Simulation summary

| Crystal | Symmetry | System | Functional | Remark | Result |
|---|---|---|---|---|---|
| 2H-WSe₂:F (P63/mmc, [F] = 6.7×10²⁰ cm⁻³, 2.08% of Se sites) | - | bulk layered host, neutral dopants in periodic supercell geometry, lattice held at undoped r2SCAN+rVV10 values, site sym. m, w/o SOC | TASK on r2SCAN+rVV10 geometries | not checked against measurements; another form is close in energy, and other methods may prefer it | energy of the electron valley a fraction 0.25 from K toward H, referenced to the CBM, undoped host 0.097 eV; change on doping in the energy of the conduction valley at 0.25 of the way from K to H relative to the band edge -0.012 eV; depth of the valence valley at K below the valence band edge in the undoped host 0.222 eV; doped-minus-undoped depth of the valence valley at K below the valence band edge 0.010 eV |
| a-GaZnO (Ga:Zn = 2:1) | - | O atom (neighbours Ga at 1.83 Å (which has 4 O), Ga at 1.83 Å (3 O), Zn at 1.99 Å (4 O); 3.3 Å from the defect) at an O vacancy (charge +1; the missing O was bonded to 2 Ga and 1 Zn; nearest metals Ga at 1.8 Å, Zn at 1.9 Å, Ga at 2.2 Å, Ga at 2.7 Å and Zn at 3.3 Å) | DFT-r2SCAN | a learned potential made the glass; this form is never the stable one in HSE06 | s-channel spin population in the atom's projector augmented-wave sphere 0.006 electrons; np↑ − np↓ within the atomic PAW sphere 0.057 electrons |
| reaction Mo((CH3)3CN)2(N(CH3)2)2* + H* → Mo((CH3)3CN)2(N(CH3)2)* + HN(CH3)2* on Si-terminated Mo3Si(110) | - | - | RPBE//rev-vdW-DF2 | a lower path, on which other bonds change too, may exist | energy barrier measured from the isolated adsorbed reactants 0.80 eV |
| zinc blende GeSi | - | P_Ge-Oᵢ pair, ordered alloy, q = -1, C2v point symmetry | DFT-r2SCAN | - | mean O–Si distance over 2 neighbors of the defect O atom in a 64-site cell with one k-point 1.724 angstrom; mean P–Si distance over 2 neighbors of the defect P atom in a 64-site cell with one k-point 2.283 angstrom; net integrated spin magnetization 0 μ_B |
| a-GaZnO (Ga:Zn = 1:5) | - | O atom (neighbours Ga at 1.91 Å (which has 3 O), Zn at 2.01 Å (4 O), Zn at 2.09 Å (4 O), Zn at 2.11 Å (4 O); 3.04 Å from the defect) at an O vacancy holding one H (charge 0; as H on metal; the missing O was bonded to 1 Ga and 2 Zn; nearest metals Ga at 1.6 Å, Zn at 1.9 Å, Zn at 1.9 Å, Zn at 2.9 Å and Ga at 3.2 Å) | HSE06 on r2SCAN geometries | a learned potential made the glass; it may ionize in a larger cell; this form is never the stable one in HSE06 | s-channel spin population in the atom's projector augmented-wave sphere 0.006 electrons; np↑ − np↓ within the atomic PAW sphere 0.055 electrons |
| rock salt GaN with Zn on 25% of the cation sites and W on 8.33% of the cation sites | - | stress-free, one quasi-random Ga32Zn12W4N48 cell | DFT-r2SCAN | the same calculation in HSE06 missed its lab check | theoretical band-gap energy (counting any defect levels) 1.41 eV |
| single Mg-for-Al substitution in the terminating Al plane of NiAl(100) | - | - | BEEF-vdW on rescaled rev-vdW-DF2 geometries | the same calculation in rev-vdW-DF2 missed its lab check on pure metals | energy of the impurity at this site relative to the same kind of site 5.7 Å deep (negative means more stable here) -1.20 eV |
| interstitially incorporated Y in amorphous Ti₃₅Al₁₅N₅₀ | - | initially placed in the largest voids and relaxed, averaged over sites | RPBE on r2SCAN geometries | the same calculation in r2SCAN missed its lab check; a learned potential made the glass; the glass settled further at some sites; other atoms move most in some hops; single hops understate the barrier to diffusion | activation energy of the lowest-barrier elementary jump 1.74 eV; dissolution energy at the saddle point of the lowest-barrier hop, relative to bulk Y 0.81 eV |
| AlH(CH₃)₂ on Al-terminated θ-CuAl₂(001) with 9.6 preadsorbed Cl atoms per nm² | - | simulation cell of 1.46 nm² in the surface plane | rev-vdW-DF2 | the surface itself rearranges; the layer rearranges into a higher form than its reference, and a lower one may exist; the layer has a lower arrangement that the search missed; may include a further rebuilding of the surface | total net Bader charge summed over the adsorbate atoms 0.07 e; change in work function due to adsorption -0.25 eV; highest harmonic wavenumber of the adsorbate 3050 cm⁻¹ |
| bare Ir(111) | - | band of the umbrella of CH3 bonded to N (mixed with the antisymmetric deformation of CH3 bonded to Si; 2 modes per cell) at the reacting site before the step SiMe3* → SiMe2* + Me* (earlier: SiMe3(NMe2) dissociates at its bond to NMe2), 1.0 nm² cell | r2SCAN+rVV10 | such values missed their lab check in r2SCAN+rVV10 | intensity-weighted mean harmonic frequency 1437 cm⁻¹; harmonic wavenumber after deuteration (H → D) 1107 cm⁻¹ |
| m-hafnium dioxide | - | Si_Hf-Ti_Hf pair, charge -1, spin 1/2, about C1 symmetry, nucleus: Si with 4 O at 1.65 to 1.73 Å and 1 Ti at 2.83 Å, part of the defect, 2.83 Å from the atom with the most spin | r2SCAN on HSE06 geometries | - | net unpaired spin inside the atomic Voronoi polyhedron 0.002 electrons |
| sphalerite-structure ZnO:Co (16.7 at.% of cations) | - | cell and ions relaxed to zero stress, single Zn₄₀Co₈O₄₈ SQS cell | DFT (LDA) | not checked against measurements; a structure has almost no gap, so the k-mesh may be too coarse; an electronic state is unsure | relative energy (wurtzite phase = 0) -3.2 meV per formula unit |
| HF₂⁻-induced Si–Si bond breaking in SiH(OSiH₃)(SiH₃)–SiH₃ in water (cluster model for native silicon oxide) | - | microsolvated by 3 extra waters, 1 mol/L etchant, associative route | LC-ωPBE-D3(BJ)/SMD//B3LYP-D4 | this method missed its lab check; no saddle was found, so a constrained structure stands in for it; in ωB97M-V/SMD it lies below a neighboring minimum, so is no barrier from that side | ΔG of TS1 for Si-F bond formation at 25 °C with respect to the separate reactants 39.6 kJ mol⁻¹ |
| reaction Co(acac)3* → Co(CH3C(O)CHC(CH2)O)(acac)2* + H* on Si-terminated CoSi2(111) precovered with 6.1 H per nm² | - | 1.49 nm² cell, acac: acetylacetonate | harmonic transition-state theory on r2SCAN+rVV10//rev-vdW-DF2 | the same calculation in rev-vdW-DF2 missed its lab check on clean surfaces' barriers; may be too fast, as any rise to the separated fragments isn't counted | log10 of the forward rate constant in s⁻¹ at 200 °C 6.7; log10 of the forward rate constant in s⁻¹ at 300 °C 8.1; log10 of the forward rate constant in s⁻¹ at 400 °C 9.2 |
| a-GaZnO (Ga:Zn = 1:1) | - | Zn atom (bonded to 4 O at 1.88 to 2.07 Å), melt-quench model no. 3, without defects | DFT-r2SCAN | such values missed their lab check; a learned potential made the glass | C_Q(⁶⁷Zn) 23.9 MHz; electric-field-gradient (EFG) asymmetry η 0.24 |
| amorphous ZrO₂ on an amorphous Al₂O₃ substrate | - | O atom (bonded to 3 Zr at 2.03 to 2.19 Å; 2.3 Å from the defect's centre; 1.5 Å into the amorphous ZrO2 from the interface) at an O vacancy (charge 0; 0.1 Å into the amorphous Al2O3 from the interface) in a stack | PBEsol ΔSCF on HSE06 geometries | atoms' shifts narrowly missed their lab check; one small model of the interface | ΔEB(O 1s) referenced to the average line position inside the a-ZrO₂ layer without the defect -0.35 eV; initial-state component of the O 1s binding-energy shift, referenced to the average peak position inside the pristine a-ZrO₂ -0.26 eV; ΔBE(O 1s), final-state component, w.r.t. avg. BE inside defect-free a-ZrO₂ -0.09 eV |
| hydroxyl-terminated α-Al₂O₃(0001) at a bridging OH coverage of 15.3 nm⁻² | - | Cl atom (in Cl3HOW; bonded to W; one of 3 alike) of the adsorbed product of the step O-WCl4* + H2O → O-WCl3(OH)* + HCl (earlier: WCl5 binds at O-H and loses Cl as HCl), adsorbate coverage of 0.73 per nm² | r2SCAN on r2SCAN+rVV10 geometries | the product may have lower forms | initial-state Bader charge of Cl (no core hole) -0.55 e; Bader charge on core-ionised Cl, counting the hole's positive charge 0.07 e; ΔN_Bader of the adsorbate (core-hole state minus ground state, overestimates charge transfer) 0.23; range of initial-state Cl 2p3/2 core-level shifts among like atoms (max − min) 0.19 eV |
| bare tetragonal SrTiO3(001), TiO2-ended | - | ordered monolayer of the carboxylic acid C19H38O2 (R-COOH → RCOO* + H*, R = octadecyl, H* on a surface anion), areal density 4.95 nm⁻², 3-molecule supercell | rev-vdW-DF2 | this kind of calculation missed its lab check; such tilts were far too large | average angle between the molecular tails and the surface normal 31 ° |
| bare MgO(100) | - | ordered monolayer of the sulfonic acid C12H26O3S (R-SO3H → RSO3* + H*, R = dodecyl, H* on a surface anion), 3.25 molecules per nm², 2 per cell | BEEF-vdW on rev-vdW-DF2 geometries | this kind of calculation missed its lab check; such changes were mostly too negative | vacuum level shift ΔE_vac on coating, excluding band bending 1.43 eV |
| gas-phase ligand exchange TiCpCl3 + AlH3 → TiHCl3 + AlH2Cp | - | - | ωB97M-V on a saddle from the learned potential OrbMol-v2 | not checked against measurements; DFT didn't confirm this saddle | electronic energy of the transition state for step 2 of 2 on the singlet pathway relative to the separated reactants 8.4 kJ mol⁻¹ |
| Ca,Nb-codoped polar orthorhombic ZrO₂ (Pca2₁) with 3.12% Ca and 6.25% Nb on the cation sites | - | zero external stress, single Zr₂₉Nb₂CaO₆₄ SQS cell, lowest-lying free (unconstrained) switching path found, 32-f.u. cell | HSE06 on r2SCAN+rVV10 geometries | not checked against measurements | polarisation switching barrier 28.3 meV per formula unit |
| hydroxylated α-cristobalite SiO₂(101) (single silanols, 4.9 OH/nm²) | - | reaction O-B(OiPr)2* + H2O → O-B(OH)(OiPr)* + iPrOH (co-reactant's ligand exchange; following O-H* + B(OiPr)3 → O-B(OiPr)2* + iPrOH; the grafted B is bonded to one O of the surface), periodic cell with a 1.63 nm² cross section | r2SCAN+rVV10 | - | saddle-point distance R(B···O) of the bond formed in the reaction 1.55 angstrom; H-O distance at the transition state (a bond that the reaction forms, shorter of two) 1.13 Å; H-O distance at the transition state (a bond that the reaction forms, longer of two) 1.32 Å; transition-state O-H bond length, shorter of the two bonds broken 1.12 angstrom; transition-state O-H bond length, longer of the two bonds broken 1.32 angstrom; saddle-point distance R(B···O) of the bond broken in the reaction 1.58 angstrom |
| 4H-carborundum | - | As_Si-B_C pair, on the quasi-cubic site of C and the quasi-cubic site of Si, net spin 1 μB at charge +1 and 0 μB at charge 0 | DD-r2SCAN | the carrier changes its orbital on the way; such barriers missed their lab check, and real ones can be far lower | Marcus barrier for hole capture in charge state 0 0.01 eV |
| amorphous In-Ga-Zn-O (In:Ga:Zn = 2:1:3) | - | O atom (neighbours Ga at 1.90 Å (which has 4 O), Zn at 2.04 Å (4 O), Zn at 2.19 Å (4 O), In at 2.21 Å (5 O); 2.19 Å from the defect) at an O vacancy (charge 0; the missing O was bonded to 3 In and 1 Zn; nearest metals In at 2.2 Å, In at 2.3 Å, Zn at 2.4 Å, Zn at 3.2 Å and Zn at 3.2 Å) | DFT-r2SCAN | such values missed their lab check; a learned potential made the glass; it may ionize in a larger cell; includes a lasting rearrangement of the glass | C_Q(¹⁷O) -2.41 MHz; electric-field-gradient (EFG) asymmetry η 0.81 |
| (001)-oriented polar orthorhombic Hf₀.₅Zr₀.₅O₂ (space group Pca2_1) between short-circuited (110)-oriented molybdenum electrodes | - | 8 cation planes thick, ordered alloy, bcc Mo strained to fit the film, abrupt single-domain model, polarization counted from cubic fluorite, polarized from bottom to top, with one O moved from the film's outermost layer into the electrode at the bottom interface, one per 79 Å², neutral cell, planes counted from the interface that the polarization points away from | r2SCAN+rVV10 | not checked against measurements | shift of the local bands in cation layer 2 caused by the defect, measured from the Fermi energy -0.04 eV |
| unsupported 5-cation-layer Hf₀.₅Zr₀.₅O₂ (111) slab cleaved from the monoclinic P21/c phase | - | alternating Hf and Zr planes, 4 HF adsorbed per 49 Å² cell on each surface | r2SCAN+rVV10 | not checked against measurements; sensitive to the arrangement of H; the k-mesh can miss a band edge | EA (bulk band edge, lower-vacuum-level surface) 3.57 eV |
| the aqueous equilibrium [TaO(OH)3(H2O)2] + C6H15NO3 ⇌ [Ta(C6H12NO3)(OH)2] + 4 H2O | - | ligand, in any protonation state: triethanolamine | LC-ωPBE-D3(BJ)/SMD//B3LYP-D4 with no outer waters | not checked against measurements, and ωB97M-V/SMD's mean absolute error on binding constants is 9.3 log units | log K at 25 °C 17.5 |
| cadmium(II) selenide | P6₃mc | Cu_i at the I2 fault lying in the (0001) plane, q = +1 | r2SCAN (VASP) | not checked against measurements; uncertain by about 0.01 eV from the potential step across the fault | minimum segregation energy over sites in the planar fault, for the side of the polar fault on which the defect has the lower energy, negative if bound to the fault 0.001 eV |
| amorphous In-Ga-Zn oxide (In:Ga:Zn = 1:4:1) | - | Ga atom (neighbours O at 1.83, 1.89 and 1.91 Å; H at 1.55 Å; nearest metal Zn at 3.12 Å; 1.55 Å from the defect) at an O vacancy with one H 2.5 Å away (charge +1; as H on metal; the missing O was bonded to 3 Ga; the metals nearest to the vacant site are Ga at 1.8 Å, Ga at 2.2 Å, Ga at 2.3 Å, Zn at 2.8 Å and Ga at 3.1 Å) | LAK on r2SCAN geometries | such values missed their lab check; a learned potential made the glass | ⁷¹Ga NMR quadrupolar coupling parameter C_Q -26.9 MHz; electric-field-gradient (EFG) asymmetry η 0.67 |
| the first intermediate in the aqueous cleavage of the Si-N bond of Si(OH)3-NH2 (a cluster model of silicon nitride) by HF2⁻ | - | 1 further explicit water, etchant at 1 mol/L, associative path; at this point: adduct | B3LYP-D4/C-PCM | - | internuclear distance of the scissile Si–N bond to the leaving group 1.741 angstrom; Si–F distance to the incoming group 1.741 angstrom; angle subtended at the central atom by the added group and the leaving group 91 ° |
| Br in place of one N atom in the top plane of the N-terminated ε-TaN(10-11) surface | - | Br relaxes off the site | BEEF-vdW on rescaled rev-vdW-DF2 geometries | the same calculation in rev-vdW-DF2 missed its lab check on pure metals | substitution energy of Br for N, Br from gaseous HBr minus ½ H₂, N returned to gaseous NH₃ minus 3/2 H₂ -0.21 eV; energy of the impurity at this site relative to the same kind of site 4.8 Å deep (negative means more stable here) -7.86 eV |
| zinc(II) oxide | - | Sb_Zn, spin-polarized, total moment 0 μB at charge state +3 and 1 μB at charge state +2, not the lowest-energy structure but a metastable one at charge state +2 | DFT-HSE06 | one charge is never the lowest (negative U); such barriers missed their lab check, and real ones can be far lower | hole capture barrier Eb (classical, CCD, initial charge state q = +2) 0.13 eV |